Within HSE06+rVV10 on r²SCAN+rVV10 geometries, single Cd atom on free-standing monolayer 1H-MoSe2 with a V_MoSe3 vacancy complex (one Mo and three neighbouring Se, cut from the upper face) (adsorption from the upper side, 77 sheet atoms per supercell) is found to have a highest occupied eigenvalue aligned to the electrostatic vacuum potential on the atom's side of -5.65 eV and a LUMO energy referenced to vacuum at the atom-bearing face of -4.59 eV.

Sr adatom on a free-standing 1T-PtS2 monolayer with a nearest-neighbour S divacancy across the layer, one vacancy in the top and one in the bottom face (adsorption geometry, 46-atom sheet under periodic boundary conditions) was studied in HSE06+rVV10 on r²SCAN+rVV10 geometries, where its highest occupied eigenvalue aligned to the electrostatic vacuum potential on the atom's side equals -5.13 eV and its LUMO energy referenced to vacuum at the atom-bearing face equals -4.17 eV.